Calculations on InAl$_{2}$P$_{3}$ (space group I$\bar{4}$m2) with PET-OMAD-S (machine-learned potential) yield an elastic stiffness constant C$_{44}$ of 46.64 GPa, a VRH Poisson's ratio of 0.296, a H$_{V}$ (empirical estimate) of 5.457 GPa, a speed of sound (longitudinal, polycrystalline) of 6.152 km/s, a polycrystalline transverse sound velocity of 3.311 km/s and a θ$_{D}$ from the mean sound velocity of 393.0 K.
With PET-OMAD-S (machine-learned potential), we obtain for InBPSb (space group R3m) an elastic stiffness constant C$_{44}$ of 33.88 GPa, a VRH Poisson's ratio of 0.258, a H$_{V}$ (empirical estimate) of 6.434 GPa, a speed of sound (longitudinal, polycrystalline) of 4.927 km/s, a polycrystalline transverse sound velocity of 2.812 km/s and a θ$_{D}$ from the mean sound velocity of 334.9 K.
Calculations on BiIn$_{3}$O$_{6}$ (space group R3) with MACE-MPA-0 (machine-learned potential) yield an elastic stiffness constant C$_{44}$ of 52.12 GPa, a VRH Poisson's ratio of 0.331, a speed of sound (longitudinal, polycrystalline) of 5.100 km/s, a polycrystalline transverse sound velocity of 2.566 km/s and a θ$_{D}$ from the mean sound velocity of 354.9 K.
With r²SCAN, we obtain for Ag an elastic stiffness constant C$_{44}$ of 45.83 GPa, a VRH Poisson's ratio of 0.369, a speed of sound (longitudinal, polycrystalline) of 3.739 km/s, a polycrystalline transverse sound velocity of 1.702 km/s and a θ$_{D}$ from the mean sound velocity of 220.8 K. Measurements on it find a C44 of 45.4 GPa (cubic, 298 K), a Poisson's ratio of 0.354 (isotropic-solid value), a longitudinal speed of sound of 3.63 km/s (ultrasonic), a transverse speed of sound of 1.6 km/s (isotropic) and a Debye temperature of 226 K.